Simulation summary

compound  symmetry  theory  computed bandgap energy [eV]
MgNi$_{4}$As$_{2}$  P4$_{2}$/mnm  PBEsol+DMFT  0.0